First-principles data

- hafnium diselenide [P-3m1], bromine atom occupying a selenium lattice site, -3% biaxial strain in the (0001) plane, 1/18 doping: PBE+D3(BJ) unit cell dimension a 3.604 Å, c-axis length 6.176 Å, average distance from the dopant site to its 3 nearest neighbors 2.759 Å, ΔV_atom/V_atom 0.528 %
- titanium aluminide [C2/m], vanadium atom occupying a titanium lattice site, substitution level 1/18: r2SCAN unit cell dimension a 10.04 Å, lattice parameter b 2.938 Å, c-axis length 4.754 Å, average distance from the dopant site to its 12 nearest neighbors 2.811 Å, ΔV_atom/V_atom -0.696 %
- ordered InTe0.125S0.125Se0.75 [Cm], zinc atom occupying an indium lattice site (site 4 of 8), 12.5% Zn substitution: r2SCAN+D3(BJ) unit cell dimension a 33.58 Å, lattice parameter b 4.048 Å, c-axis length 6.994 Å, average distance from the dopant site to its 4 nearest neighbors 2.497 Å, ΔV_atom/V_atom -3.142 %
- SnGeO4 [Cmmm], Bi substituting for Ge, 1 in 4: PBEsol unit cell dimension a 6.627 Å, lattice parameter b 6.646 Å, c-axis length 3.129 Å, average distance from the dopant site to its 6 nearest neighbors 2.164 Å, ΔV_atom/V_atom 6.554 %